Computed values

With HSE06, we obtain for In₄AlP₃N₂ (Cm, no. 8) (remark: doubtful: it includes the strain energy of another functional's geometry) an enthalpy of formation of -0.20 eV atom⁻¹.

With MS1, we obtain for Rb₂NaNbSe₄ (I4̄2m, no. 121) a mean atomic volume of 33.5 Å^3/atom.

With HSE06, we obtain for CaCu₂As₂ (P3̄m1, no. 164) a DOS within ~0.2 eV of E_F of 0.403 states/eV per atom.

Calculations on AlLaZnIn2 (I-4m2) with PET-MAD-S 1.6 (machine-learned potential) (remark: without LO-TO splitting) yield a highest optical phonon frequency at Γ of 254 cm^-1.